Crystal; Space group; Case; Functional; Remark; Result
Be₄NaAs₃; P4/mmm, tetragonal; neutral H interstitial defect (Hᵢ), 64-atom cell; r2SCAN; -; "calculated widest gap near the Fermi level 0.507 eV; calculated gap between filled and empty levels 0.507 eV"
AlB₃N₃As; Pm, monoclinic; O dopant on a N site (O(N)) (site 3 of 3), 1 in 12; r2SCAN; -; density of states within about 0.4 eV of the Fermi level 0.185 states/eV per atom
MnCrY₂O₆; P2₁/c, monoclinic; (010)-oriented surface, 8.5 Å film; HSEsol; not the ground state; ionization potential 5.89 eV
Hf₂Se₃; C2/c, monoclinic; (010)-oriented surface, 5.6 Å film; r2SCAN; doubtful; density of states within about 0.2 eV of the Fermi level 0.619 states/eV per atom